Calculated properties

formula & symmetry & theory & imaginary part of the dielectric constant due to interband transitions at 0.5 eV & imaginary part of the dielectric constant due to interband transitions at 0.75 eV & imaginary part of the dielectric constant due to interband transitions at 1 eV & imaginary part of the dielectric constant due to interband transitions at 1.25 eV & imaginary part of the dielectric constant due to interband transitions at 1.5 eV & imaginary part of the dielectric constant due to interband transitions at 2 eV \\
\hline
Hf$_{2}$Ni$_{2}$Sn & Cmmm, orthorhombic & r²SCAN & 44 & 35 & 35 & 22 & 15 & 14 \\